Calculated properties

At the the study of a defect in HSE06 (with r2SCAN's lattice and size correction) level, substitutional Sb on the Zr site in Zr7O11N2 (P1) shows a donor ionisation energy EC − ED calculated with HSE06 of 1.50 eV, a HSE06 acceptor ionisation energy of the defect, measured from the top of the valence band of 3.08 eV and a HSE06 trap depth of the deepest defect level, relative to the nearest band edge of 1.50 eV.
At the HSE06 hybrid DFT level, Ru16Bi7SbO48 (P-31m) shows a calculated bandgap of 0.65 eV.
At the r2SCAN meta-GGA level, Zn3Pd5Sr4 (P-6m2) shows a magnetic moment per atom of 0.00 μB/atom.
According to r2SCAN+D4, Ta2ZrSe6 (C2/m) has a G of 25 GPa and a Young modulus of 61 GPa.
At the r2SCAN+rVV10 level, Sc3Hf2Sb3 (Pnma) shows a G of 53 GPa and a Young modulus of 136 GPa.
According to r2SCAN+rVV10, interstitial Cu in TlTb5Te4 (I4/m) (remark: 4f moments left out) has a binding energy of a single interstitial Cu atom of -1.22 eV, a volume change on inserting one Cu atom of 10.3 Å3 and a total magnetic moment of the cell with one extra Cu atom relative to the pristine cell of 0.00 μ_B.
At the r2SCAN+rVV10 level, the (100) face of CdMgTe2 (I-42d) shows a surface energy γ of 0.51 J m⁻².
According to the study of adsorption in HSE06 (starting from r2SCAN's structures), the (31-1) face of Zn2Zr4S (C2/m) has a HSE06-calculated hydrogen adsorption energy ΔE_H of -1.27 eV, a HSE06-calculated nitrogen adsorption energy ΔE_N of -3.04 eV and an E_ads(H) − E_ads(N) (HSE06) of 1.77 eV.